Computed values

Formula; Case; Method; Remark; Result
O_i point defect near the interface of a-HfO2 on a-In3GaZn2O8; 5.8 Å into the amorphous In3GaZn2O8 from interface 2, bonded to 1 O at charge +2, bonded to 1 Ga + 2 In + 1 Zn at charge -2; HISS; "one site in one model; the defect moves or rebonds away from this site; not converged with the cell's size; the same calculation in HSE06 missed its lab check"; E_t − E_v (0/-2), a-In3GaZn2O8 2.08 eV
vacant O site near the boundary between non-crystalline Al2O3 and non-crystalline In3GaZn2O8; 3-coordinated site (all Al) in amorphous Al2O3, 1.4 Å away from interface 2; DFT-HSE06; "one site in one model; one charge is only metastable; a nearby site is lower; a lower state of another sort isn't counted; includes a wider rearrangement of the stack; not converged with the cell's size; a lower structure may be missing; this method missed its lab check"; "E_t − E_v (+2/+1), a-In3GaZn2O8 3.55 eV; CTL (+2/+1) depth below the a-In3GaZn2O8 CBM -1.29 eV; E_t − E_v (+2/+1), a-Al2O3 4.00 eV; CTL (+2/+1) depth below the a-Al2O3 CBM 1.44 eV"